Simulation summary

## Si in place of one Mo atom 5.0 Å below the Si-terminated tetragonal MoSi2(112) surface
r²SCAN+rVV10 on rescaled rev-vdW-DF2 geometries results
remark: the same calculation in rev-vdW-DF2 missed its lab check on pure metals
substitution energy E_sub (Si on the Mo site, elemental solid reference states): 4.63 eV

## Ir in place of one Si atom 4.4 Å below the Si-terminated C54-TiSi2(111) surface, axes a < b < c
BEEF-vdW on rescaled rev-vdW-DF2 geometries results
remark: the same calculation in rev-vdW-DF2 missed its lab check on pure metals; the clean surface is partly reconstructed
substitution energy E_sub (Ir on the Si site, elemental solid reference states): 0.58 eV

## Pt substituting for one Pd atom at a depth of 1.9 Å in Pd(100)
rev-vdW-DF2 results
remark: this method missed its lab check on pure metals
substitution energy E_sub (Pt on the Pd site, elemental solid reference states): -0.08 eV
segregation energy E_seg with respect to the same type of site at a depth of 3.9 Å (negative if this site is favoured): 0.02 eV

## S substituting for one Ir atom at a depth of 2.2 Å in Ir(111)
RPBE on rescaled rev-vdW-DF2 geometries results
remark: the same calculation in rev-vdW-DF2 missed its lab check on pure metals
incorporation energy of S in place of Ir (vs. gaseous H2S less H2 for S, crystalline Ir for the removed atom): 2.23 eV
segregation energy E_seg with respect to the same type of site at a depth of 4.4 Å (negative if this site is favoured): -0.61 eV